Q: What does LAK on r2SCAN geometries give for Ga-doped ZnO (P63mc, 1.39% of Zn sites substituted, 5.9×10²⁰ cm⁻³) (periodic array of neutral dopants, at the undoped r2SCAN lattice, no spin-orbit coupling) (remark: the same calculation in HSE06 missed its lab check)?
A: The conductivity effective mass along c (pristine host, rigid-band model, same electron density) is 0.389 m₀ and the in-plane (⊥ c) electron optical mass for the rigid-band host at equal carrier concentration is 0.403 m₀.

Q: What does rev-vdW-DF2//r2SCAN+rVV10 give for the reaction RuO4 → RuO3* + O* at a full inhibitor layer of iodoethane (bound by EtI → C2H4* + I* + ½ H2; 2.5 per nm²) on bare Ru(0001) (1.57 nm² cell) (remark: not checked against measurements; from a constrained structure, not a true saddle; the inhibitors move aside, over an unknown barrier)?
A: The saddle-point energy relative to the isolated reactants is -3.37 eV and the change in transition-state energy due to the inhibitor (inhibited − uninhibited, most favorable site on each) is 1.16 eV.

Q: What does HSE06 ΔSCF on r2SCAN+rVV10 geometries give for a C atom (bonded to H and 2 C, and to Si of the surface) of intact adsorbed CoCp(CO)2 on bare (100)-oriented silicon surface with asymmetric dimers in a primitive (2×2) pattern (coverage 0.85 per nm²) (remark: its lab check passed, but had no case like this; partly dissociated, with a bond stretched by over 18%)?
A: The BE(C 1s) relative to E_vac of the surface prior to adsorption (single-line experimental calibration) is 289.56 eV.

Task: estimate the r2SCAN on r2SCAN+rVV10 geometries result for N(O) substitutional point defect at the 180° domain wall with (100) wall plane in FE orthorhombic Pca2_1 ZrO₂ (with the tetragonal pattern kept and the polar layers in register, charge -1, defect at (0.25, 0.75, 0.25) of the non-polar parent's cell, 3-fold O site, one defect per 51 Å² of wall) (remark: not checked against measurements; uncorrected for its images' field, which can attract the wall).
Answer: absolute difference in defect energy between the two domains 0.002 eV

Q: What does hybrid DFT (HSE06) give for a Zn vacancy (V(Zn)) in wurtzite zinc oxide (net spin 2 μB at charge 0 and 1 μB at charge -1) (remark: the carrier changes its orbital on the way; such barriers missed their lab check, and real ones can be far lower)?
A: The Marcus activation energy for electron capture by the defect in charge state 0 is 0.53 eV and the Eb (Marcus), hole capture, q = -1 is 0.01 eV.

Task: estimate the r2SCAN+rVV10 result for the reaction Hf-O + H2O → Hf-OH + H-O of one molecule with one Hf-O bond in amorphous Hf2Si2O5N2 (at one 2.02 Å bond picked for a low transition state, with the attacked Hf bonded to 3 O and 2 N, and the leaving O to 3 Hf at angles of 122° and 133° to the bond, with the molecule beside it, before it reacts) (remark: a learned potential made the glass; other bonds change too).
Answer: interatomic distance from the attacked Hf center to the leaving-group O 2.01 Å, separation between the Hf under attack and the incoming molecule's O 2.48 Å, O–H distance (O from the molecule, H the transferred atom) 1.03 Å and r(leaving O···transferred H) 2.64 Å

Task: estimate the r2SCAN+rVV10//rev-vdW-DF2 result for the elementary step Ti(CH₃C(CH₂)CH₃)I3* → TiI₃* + CH₃C(CH₂)CH₃* over γ-TiAl(110) with Al termination (remark: this method puts whole depositions too far uphill; the slab's lower magnetic state isn't used).
Answer: ΔE_rxn (species adsorbed separately) -0.29 eV

Task: estimate the r2SCAN on r2SCAN+rVV10 geometries result for the reaction Ti-O + NH3 → Ti-NH2 + H-O of one molecule with one Ti-O bond in amorphous TiO2 (mean over 3 typical bonds) (remark: barely checked against measurements; a learned potential made the glass; probably about 0.2 eV too low, to judge by coupled cluster on molecules; the search is unsure in glasses with a metal; at some sites the attacked bond doesn't fully break).
Answer: ETS (vs. free gas + empty glass) 2.54 eV

Task: estimate the transition-state theory on rev-vdW-DF2//r2SCAN+rVV10 result for the reaction Mo(cht)(CO)3 → Mo(cht)(CO)2* + CO (Mo(cht)(CO)3 = tricarbonyl(cycloheptatriene)molybdenum) at a full inhibitor layer of acetylacetone (enol) (bound by Hacac + OH* → C5H7O2* + H2O; 3.6 per nm²) on a-Al₂O₃ slab with 7.2 surface OH per nm² (1.11 nm² cell, gas at 10 Pa) (remark: not checked against measurements; a surface atom is drawn up, over an unknown barrier; an unconfirmed saddle; one patch of a glass that a learned potential made; the slab has a lower form; with estimated vibrations).
Answer: log10 of the forward rate constant from the adsorbed state (s⁻¹) at 250 °C -14.4

Q: What does scalar-relativistic r2SCAN give for an isolated pair of neutral He and Fe atoms (lowest electronic state found, relative to the separate atoms) (remark: not checked against measurements)?
A: The potential energy of interaction with the atoms 2 Å apart is 0.376 eV, the potential energy of interaction with the atoms 2.2 Å apart is 0.251 eV, the potential energy of interaction with the atoms 2.4 Å apart is 0.169 eV, the potential energy of interaction with the atoms 2.6 Å apart is 0.113 eV, the potential energy of interaction with the atoms 2.8 Å apart is 0.075 eV and the potential energy of interaction with the atoms 3 Å apart is 0.049 eV.

Task: estimate the RPBE//rev-vdW-DF2 result for CH₂C(C)CH₂(ads) → CH₂CC(ads) + CH₂(ads) on RuAl(100) with Al termination.
Answer: activation barrier relative to the adsorbed reactant 2.25 eV

Task: estimate the CCSD(T)//ωB97X-D3(BJ) result for bond scission in a free GeH₂(SiH₃) molecule to form GeH₂ and SiH₃ (remark: not checked against measurements).
Answer: bond dissociation energy (BDE) at 0 K 2.06 eV